DFT results

optB88-vdW//rev-vdW-DF2 predicts that the reaction Al(N(CH3)2)(CH3)* → Al(N(CH3)2)* + CH3* on Mo(321) (remark: this method puts whole depositions too far uphill) has a reaction energy (each species adsorbed separately) of -0.66 eV.

optB88-vdW//rev-vdW-DF2 predicts that the surface reaction CH3CH(ad) → CH3(ad) + CH(ad) on Si-terminated TiSi2(021) (C49 phase, axis order a < c < b) (remark: not checked against measurements) has a reaction energy (each species adsorbed separately) of -0.81 eV.

rev-vdW-DF2 gives the surface reaction RuHCl(CO)3* + H* ⟶ RuCl(CO)3* + H2* on the Ru(0001) slab (remark: this method puts whole depositions too far uphill; a ligand is bound by another atom than usual) a reaction energy (each species adsorbed separately) of 0.13 eV.

RPBE//rev-vdW-DF2 predicts that the reaction SiF2* → SiF* + F* on Si-terminated PtSi(011) (axes b < a < c) (remark: not checked against measurements) has a reaction energy (each species adsorbed separately) of -0.28 eV.

rev-vdW-DF2 predicts that the dissociation of adsorbed Ti(NH2)I2 into adsorbed Ti(NH2)I and I on the N/Ti-terminated TiN(100) surface (remark: this method puts whole depositions too far uphill) has a reaction energy (each species adsorbed separately) of 0.58 eV.

rev-vdW-DF2 gives the reaction Ni(acac)2* → Ni(CH3C(O)CHC(CH2)O)(acac)* + H* on Si-terminated NiSi2(111) (acac: acetylacetonate) (remark: this method puts whole depositions too far uphill) a reaction energy (each species adsorbed separately) of -1.04 eV.

rev-vdW-DF2 predicts that the reaction Mo((CH3)3CN)2(N(CH3)2)2(NH)* → Mo((CH3)3CN)2(N(CH3)2)2* + NH* on Mo/N-terminated β-Mo2N(001) (remark: this method puts whole depositions too far uphill) has a reaction energy (each species adsorbed separately) of -1.46 eV.

ωB97M-V//r2SCAN+rVV10 predicts that the reaction Si-H* + AsH3 → Si-AsH2* + H2 on H-terminated Si0.5Ge0.5(100)-(2×1) (one H per dimer atom) (1.22 nm² supercell) (remark: not checked against measurements; one random arrangement of the alloy) has a reaction energy (from the separated reactants to the adsorbed products) of -0.40 eV, a reaction energy (from the separated reactants to the separated products) of -0.36 eV and a desorption energy of the gaseous product of 0.04 eV.

r2SCAN+rVV10 gives the reaction N-H* + Ru(tmm)(CO)3 → N-Ru(CO)3(tmm·H)* (Ru(tmm)(CO)3 = tricarbonyl(trimethylenemethane)ruthenium) at a full inhibitor layer of acetic acid (bound by AcOH + NH2* → C2H3O2* + NH3; 4.3 per nm²), less one molecule per cell, on non-crystalline Si3N4 with 4.3 surface NH2 and 4.3 surface NH per square nanometer (1.16 nm² supercell) (remark: not checked against measurements; its edge-sharing tetrahedra may be unusually reactive; one patch of a glass that a learned potential made; the slab has a lower form) a reaction energy (from the separated reactants to the adsorbed products) of 0.44 eV.

optB88-vdW//rev-vdW-DF2 gives the splitting of Al(C2H5)F2* into AlF2* and C2H5* on the Al3Ti(110) surface with aluminum as the outermost layer (remark: this method puts whole depositions too far uphill) a reaction energy (each species adsorbed separately) of 0.54 eV.

RPBE//rev-vdW-DF2 gives *CH3NH2 → *CH3NH + *H over Ni(111) (remark: not checked against measurements) a reaction energy (each species adsorbed separately) of 0.25 eV.

r2SCAN+rVV10//rev-vdW-DF2 predicts that the dissociation of adsorbed CHCCCHCHC into adsorbed CCHCHCCC and H on the Al/Ir-terminated IrAl(110) surface (remark: not checked against measurements) has a reaction energy (each species adsorbed separately) of -0.14 eV.

HSE06-D3(BJ)//r2SCAN+rVV10 gives the reaction O-[C3H9Si]* + Hf(NMe2)4 → O-Hf(NMe2)3* + [C3H9Si]NMe2 (Hf(NMe2)4 = tetrakis(dimethylamido)hafnium) at a full inhibitor layer of (dimethylamino)trimethylsilane (bound by SiMe3(NMe2) + H* → SiC3H9* + C2H7N; 3.0 per nm²), less one molecule per cell, on hydroxylated m-ZrO2(-111) with 4.5 bridging OH/nm² (1.33 nm² supercell) (remark: not checked against measurements; the separated products may be too high) a reaction energy (from the separated reactants to the separated products) of -0.59 eV.

rev-vdW-DF2 gives the reaction OH* → H* + O* on Si-terminated ZrSi2(021) (axes c < a < b) (remark: not checked against measurements) a reaction energy (each species adsorbed separately) of -0.61 eV.

RPBE//rev-vdW-DF2 gives the surface reaction CO(a) → C(a) + O(a) on the Rh(111) facet (remark: not checked against measurements) a reaction energy (each species adsorbed separately) of 1.24 eV.

RPBE//rev-vdW-DF2 gives the surface reaction CH3NC* + O* ⟶ CH2NC* + OH* on the Co(0001) slab (remark: not checked against measurements) a reaction energy (each species adsorbed separately) of 0.84 eV.